An Al atom (bonded to Cl, and to O of the surface) of intact adsorbed AlCl on hydroxylated α-Al2O3(0001), with 15.3 bridging OH per nm² (coverage 0.73 per nm²) was studied in HSE06 ΔSCF on r2SCAN+rVV10 geometries (remark: its lab check passed, but had no case like this; partly dissociated, with a bond stretched by over 18%; its calibration, in a metal, may not carry over), where its Al 2p3/2 BE (vs. E_vac of the adsorbate-free surface, one-point calibration to experiment) equals 77.58 eV.